Computed values

Within r2SCAN, LiIn [P63/mmc] is found to have a bulk elastic modulus of 35 GPa. Experiment gives LiIn (NaTl type, Fd-3m) a bulk modulus of 39 GPa.